Crystal, Symmetry, Case, Method, Remark, "Lowest resonant phonon-scattering frequency (sharp or broad, from the scattering phase shifts) [THz]"
wurtzite GaN, -, "Mo replacing Ga, charge +1, 2 unpaired electrons", PBEsol (partly with r2SCAN force constants) + T-matrix, "not checked against measurements; the defect's scattering is probably a little low; a charged defect's resonance can depend on the cell's size; leaves out scattering by the defect's spin or reorientation; from a small supercell, whose images affect the defect strongly", 3.0
4H-SiC, P63mc, "Se on C's site, 4H polytype, hexagonal (h) C site, neutral", r2SCAN + T-matrix, not checked against measurements, 5.4